First-principles data

According to r2SCAN meta-GGA, Zr5Ru4Zn (space group P4/mmm) has an average interband ε₂ between 800 and 2500 nm of 39.

At the r²SCAN+U level, Ti3O5(SO3) (space group P1) shows an effective mass of electrons of 3.20 m₀.